1. initially bare Cu(111), then modified (added H: 4.6 per nm²), recoil ejection of H from the surface, kick along the outward normal to the H atom, which has 3 H-Cu bonds to the surface and is outermost, 0.66 nm² cell at 0 K, one trajectory after a recoil of 2.782 eV: r2SCAN molecular dynamics vertical rise Δz of H at 2.41 fs 0.54 Å, vertical rise Δz of H at 5.31 fs 1.06 Å, vertical rise Δz of H at 9.61 fs 1.58 Å, vertical rise Δz of H at 15.12 fs 2.01 Å
2. α-cristobalite SiO2(101) with 4.9 OCH3 per nm², recoil ejection of H from the surface, kick along the outward normal to the H atom, which has 1 H-C bond to the surface and is outermost, 1.63 nm² cell at 0 K, one trajectory after a recoil of 4.96 eV: r2SCAN molecular dynamics vertical rise Δz of H at 1.88 fs 0.53 Å, vertical rise Δz of H at 4.51 fs 1.05 Å, vertical rise Δz of H at 8.66 fs 1.56 Å, vertical rise Δz of H at 14.52 fs 2.06 Å, vertical rise Δz of H at 21.93 fs 2.56 Å